First-principles data

- Mo2PS2 in P63/mmc: r2SCAN meta-GGA magnetic moment 0.00 μ_B/atom
- BaNd2S4 in Pnma: r²SCAN+rVV10 (remark: 4f moments left out) magnetic moment 0.00 μ_B/atom
- KTe2 in I4/mcm: r2SCAN meta-GGA magnetic moment 0.00 μ_B/atom
- YNb2Al4 in I4/mmm: r2SCAN meta-GGA magnetic moment 0.00 μ_B/atom